Computed values

InGa2N3 (Cm)
functional: DFT-PBE
average electron effective mass: 0.09 m₀

Ba2Cl3F (Pmc21)
functional: DFT-PBEsol
average electron effective mass: 0.81 m₀

Ba2ZrSnO6 (Fm-3m)
functional: DFT-PBE
average electron effective mass: 0.45 m₀

lead tetrafluoride (I4/mmm), freestanding sheet, 3-layer-thick film
functional: DFT (LDA)
average electron effective mass: 0.75 m₀

In3GaAlP5 (R3m)
functional: DFT-r2SCAN
average electron effective mass: 0.13 m₀

GaTeCl (Pnnm)
functional: r2SCAN+D3(BJ)
average electron effective mass: 0.48 m₀

sulphur (P3121)
functional: PBE+D3(BJ)
average electron effective mass: 1.29 m₀

SrPb2Al3Ge3H3 (R3)
functional: DFT-r2SCAN
average electron effective mass: 0.20 m₀

InGa2AlO6 (R3)
functional: PBE+D3
average electron effective mass: 0.24 m₀

Zn4S3Se (Pmm2)
functional: TASK
average electron effective mass: 0.22 m₀

GeTiO3 (R-3)
functional: GLLB-SC
average electron effective mass: 1.76 m₀

LaYNb2O8 (P2)
functional: SCAN
average electron effective mass: 1.89 m₀